DFT results

Crystal, Symmetry, Case, Functional, Remark, Result
W, Im-3m, "adsorbed atomic H on the (110) surface, unreconstructed, with the step along [1-11], on the vicinal (5 4 -1) surface with terraces 11.6 Å wide, one H per 8.2 Å of step, with H at the step, bonded to 2 W of the step's edge", r²SCAN+rVV10 on rescaled PBEsol geometries, not checked against measurements, energy relative to the most stable terrace site -0.27 eV
Si, -, "substitutional platinum atom paired with an interstitial sodium atom (Pt_{Si}–Na_{i}), most stable configuration of each charge state", HSE06, the spin is unsure, "relaxation volume in charge state +1 with the Fermi level at the valence band maximum 12.7 Å3; ΔV_rel (q = +1, E_F = E_C) 9.8 Å3; lowest (most negative or least positive) strain derivative of the formation energy among defect orientations, (001) biaxial tension, charge state +1, Fermi level at the valence band maximum -174 meV/%; largest (most positive) strain derivative of the formation energy among defect orientations, (001) biaxial tension, charge state +1, Fermi level at the valence band maximum 38 meV/%; lowest slope of formation energy vs. tensile strain among defect orientations, uniaxial stress along [110], charge +1, Fermi level at the valence band maximum -112 meV/%; maximum strain derivative of the defect formation energy over orientations, uniaxial tension along [110], charge state +1, Fermi level at the VBM 20 meV/%"
polar o-Hf0.5Zr0.5O2 with 6.25% of the cations replaced by Lu and 1.56% of the O sites left vacant as compensation, -, "ε = -2% (biaxial), (111) film, Hf15Zr15Lu2O63 SQS supercell, uniform P reversal, spacer and polar layers trading places", HSE06 on r²SCAN+rVV10 geometries, not checked against measurements, polarisation switching barrier 40.8 meV per formula unit
W2C, "P-31m, trigonal", "Sn solute, chemical-potential range limited by precipitation of the pure elements or by vacancies forming spontaneously, without other compounds as competing phases", optB86b-vdW on r²SCAN geometries, the same calculation in r2SCAN missed its lab check; this route is in doubt, "equilibrium activation energy for diffusion by the W vacancy mechanism, relative to its most stable site (W-rich limit) 3.99 eV; activation energy for W-vacancy-mediated diffusion at equilibrium under C-rich conditions, referenced to the most stable site 3.91 eV"
H diffusion along the coincidence interface of Ir(111) with TiN(001), -, "16:11 surface unit cells, twist angle 4.3°, in-plane strain in TiN of 3.6% and 0.3%", RPBE, the same calculation in r2SCAN missed its lab check; an idealized interface, "energy of substitutional H relative to the lowest-energy H configuration there 0.73 eV; relative energy of interstitial H, referenced to the most stable H state there 0.00 eV"
Al2O3/In-terminated InP(001), -, P atom (bonded to 1 P at 2.36 Å and 3 In at 2.46 to 2.57 Å; bonded to the added P; 2.2 Å into the InP from the interface) at P on In's site (charge 0; 0.4 Å into the InP from the interface) in a stack, r²SCAN ΔSCF on HSE06 geometries, atoms' shifts narrowly missed their lab check; one small model of the interface; this charge may be bound only by the small cell, P 2p binding energy shift with respect to the same atom without the defect 0.10 eV
the gas-phase protolysis SiH(N(CH3)2)3 + PH3 → CH3N(CH3)SiH(PH2)N(CH3)CH3 + HN(CH3)2, -, -, ωB97M-V//ωB97X-D3(BJ), -, Eckart tunneling coefficient of the highest-lying transition state at 100 °C 1; Eckart tunneling coefficient of the highest-lying transition state at 200 °C 1; Eckart tunneling coefficient of the highest-lying transition state at 300 °C 1; Eckart tunneling coefficient of the highest-lying transition state at 400 °C 1
monoclinic (P21/c) ZrO2 with Sc on 12.5% of the cation sites and compensating vacancies on 3.12% of the O sites, -, "clamped to the polar phase's (001) plane at +2% biaxial strain, in its own lowest orientation, one quasi-random Zr28Sc4O62 cell", LDA, not checked against measurements, shortest pseudocubic lattice parameter 5.116 Å; median of the three pseudocubic lattice parameters 5.125 Å; largest pseudocubic lattice parameter 5.251 Å
lanthanum and chlorine co-doped monoclinic Hf0.5Zr0.5O2 (P21/c) with cation-site and anion-site dopant fractions of 6.25% and 3.12% respectively, -, "stress-free, Hf15Zr15La2O62Cl2 SQS supercell, one configuration", r²SCAN+rVV10, -, "Q_Bader(La), mean 2.15 e; Q_Bader(Hf), mean 2.71 e; Q_Bader(Zr), mean 2.67 e; Q_Bader(O), mean -1.35 e; Q_Bader(Cl), mean -0.70 e"
gas-phase abstraction from RuH2(PF3)4 by NH2 to form RuH(PF3)4 and NH3, -, -, PBE0-D3(BJ)//ωB97X-D3(BJ), the same calculation in ωB97M-V missed its lab check on transition metals' reaction enthalpies, reaction enthalpy ΔH_r (298 K) -128.3 kJ/mol
dissociation of gaseous Ru(PF3)5 into Ru(PF3)4 and PF3, -, -, r²SCAN-D4//ωB97X-D3(BJ), not checked against measurements, bond dissociation energy at 0 K 1.91 eV
"4H-SiC(0001):H, one H atom per outermost Si", -, "reaction Si-H* + WF6 → Si-WF5* + HF (ligand exchange on a hydrogen-ended surface), simulation box cross-sectional area: 0.98 nm2", HSE06-D3(BJ)//r²SCAN+rVV10, not checked against measurements; a lower path may exist; on the hexagonally stacked one of this polytype's two terraces, E_act (adsorbed reactants → TS) 2.97 eV; saddle-point energy relative to the reactant asymptote 2.65 eV; reverse barrier from the adsorbed products 0.51 eV; overall energy barrier including desorption (largest rise from any state to a subsequent one) 2.97 eV
clean Mo(110), -, "N atom (in C2H6NSi; bonded to 2 C and Si) of reacted SiH3(NMe2) (split into C2H6NSi (on Mo) and 3 × H (on Mo)), surface concentration Γ = 0.89 nm⁻²", r²SCAN+rVV10, other products may be lower, nitrogen–carbon bond length 1.45 Å; nitrogen–silicon bond length 1.70 Å; z coordinate relative to the highest non-hydrogen atom of the slab without adsorbate 3.5 Å
amorphous oxide of In and Zn in the atomic ratio 5:1, -, "O atom (neighbours In at 2.10 Å (which has 6 O), In at 2.15 Å (5 O), In at 2.29 Å (5 O), In at 2.42 Å (6 O)), defect-free, melt-quenched sample 5", HSE06 ΔSCF on r²SCAN geometries, not checked against measurements; a learned potential made the glass, ΔBE(O 1s) relative to the O mean in the defect-free film 0.22 eV
amorphous In-Zn oxide (In:Zn = 1:2), -, "O atom (neighbours Zn at 1.96 Å (which has 4 O), Zn at 1.97 Å (4 O), Zn at 1.99 Å (4 O), Zn at 2.04 Å (4 O)), defect-free, quenched sample 2, rearranged to a lower form, 1 eV broadening, energy scale calibrated to ZnO's measured peak", LAK with a full core hole on r²SCAN geometries, not checked against measurements; a learned potential made the glass, O K-edge absorption cross section at the 1st of 2 peaks 1.10 Mb; O K-edge absorption cross section at the 2nd of 2 peaks 0.57 Mb
AlSb, -, "titanium-on-aluminum substitution (Ti_{Al}), q = -1, spin state 2S = 2", r2SCAN, -, diagonal element of the isotropic on-site force-constant matrix of Ti 8.4 eV/Å²
clean Rh(111), -, "Cl atom (bonded to W; one of 2 alike) of intact adsorbed WCl6, surface concentration Γ = 1.01 nm⁻²", r²SCAN ΔSCF on r²SCAN+rVV10 geometries, "not checked against measurements; at best metastable, as a reacted form is lower; a charge-transfer final state, so the main line may lie higher", "Cl 2p3/2 binding energy shift relative to Cl bonded to W in gas-phase WCl6 (work function of the adsorbate-free surface added) -3.17 eV; Cl 2p3/2 BE shift due to final-state effects, referenced to Cl bound to W in WCl6 vapor (WF of the adsorbate-free surface added to the BE) -2.04 eV"
(111) facet of CdF2, -, "ligand transfer F* + BCl3 → Cl* + BFCl2, which hands Cl to a top Cd atom (originally bonded to 7 F), periodic surface cell, 1.50 nm² in area", r²SCAN+rVV10, this method missed its lab check on barriers; a barrierless path may exist; the saddle may be that of another motion, E(TS) − E(adsorbed state) 0.17 eV; saddle-point energy relative to the separated reactants -1.45 eV; reverse barrier from the adsorbed products 0.25 eV
V_O + S near the interface of m-HfO2(001) on amorphous SiO2, -, "z = 0.2 Å into m-HfO2, with z = 0 at interface 1", HSE06, one site in one model; the defect moves or rebonds away from this site; not checked against measurements, "passivation reaction energy (negative if exothermic) exchanging atoms with orthorhombic S8 (Fermi level at mid-gap of monoclinic HfO2) 1.31 eV; passivation reaction energy (negative if exothermic) from H2S, releasing H2 (Fermi level at mid-gap of monoclinic HfO2) 1.74 eV"
rock-salt PbSe, -, tin-on-selenium substitution (Sn_{Se}), r²SCAN+rVV10 with HSE06 band edges, "spin-orbit coupling matters here, and is left out; a charge may not be stable; this method missed its lab check", (4+/0) level relative to the valence band maximum 0.28 eV; (4+/0) level's depth below the conduction band minimum 0.44 eV
product complex for the gas-phase ligand-exchange reaction Ti(CH3)3Cl + Al(CH3)3 → Ti(CH3)4 + Al(CH3)2Cl, -, 2S+1 = 1, ωB97X-D3(BJ), -, "ΔS(298 K, 1 bar) relative to separated reactants -191.8 J/(mol K); Hirshfeld fragment charge (first reactant) 0.05 e"
gas-phase reaction InMeF2 → InMeF + F, -, -, a collision-limit estimate on PBE0-D3(BJ), not checked against measurements, log10 of the upper-bound first-order rate constant (s⁻¹) in the high-pressure limit at 200 °C -32.3; log10 of the upper-bound first-order rate constant (s⁻¹) in the high-pressure limit at 300 °C -23.7; log10 of the upper-bound first-order rate constant (s⁻¹) in the high-pressure limit at 400 °C -17.6
α-quartz SiO2, -, "technetium-on-silicon substitution (Tc_{Si}), charge +1, spin 1, about C2 symmetry, nucleus: O with 1 Si at 1.66 Å and 1 Tc at 1.80 Å, 1.8 Å from the atom with the most spin, mean of 2 alike", r²SCAN on HSE06 geometries, in a test radical the isotropic part was over 25% off the all-electron value, isotropic hyperfine parameter a for ¹⁷O -11.2 MHz; anisotropic part b of the ¹⁷O hyperfine interaction (A∥ = a_iso + 2b) 6.03 MHz
bare wurtzite ZnO(10-10), -, "C atom (bonded to 2 H, O and C) of intact adsorbed EtOH, coverage 0.75 per nm²", r²SCAN ΔSCF on r²SCAN+rVV10 geometries, -, binding energy E_b of the carbon 1s level with respect to the vacuum level of the surface without adsorbates (calibrated to one measured line) 292.03 eV